Within r2SCAN meta-GGA, rhombohedral ZnSnO3 (zinc metastannate) (R32, no. 155) (at 7.5 GPa) is found to have an electron effective mass m* of 0.23 m_0. Within r2SCAN+D3(BJ), SbI3 (P63) (-3.6% uniaxial strain along [11-20]) is found to have an electron effective mass m* of 0.47 m_0. Within r2SCAN meta-GGA, tetragonal RbCsCuBr4 (I-4m2, no. 119) (remark: doubtful) is found to have an electron effective mass m* of 1.22 m_0. Within DFT-LDA, rhombohedral PbMgS2 (R3m, no. 160) (at 1.5 GPa) is found to have an electron effective mass m* of 0.49 m_0.